Calculated properties

[r²SCAN] BaCa2Y6O12 (P-6, hexagonal), at 300 K: 50% thermal conductivity accumulation frequency at 100 nm grain size = 95 cm⁻¹, 90% thermal conductivity accumulation frequency at 100 nm grain size = 224 cm⁻¹